With HSE06, we obtain for interstitial hydrogen neighboring indium substituting for hafnium (H_{i}–In_{Hf}) in monoclinic hafnium oxide [P21/c] (overall spin moment 1 μB when the defect charge is -1, 0 μB when it is -2, metastable arrangement when it is -2) (remark: one charge is never the lowest (negative U); a lower electronic state was found; the pair isn't bound at some charges; one charge would lose its carrier to a band; such barriers missed their lab check, and real ones can be far lower) a classical activation energy for electron capture at charge -1, from the CC diagram of 0.20 eV and an E_b (Marcus), electron capture, q = -1 of 0.19 eV.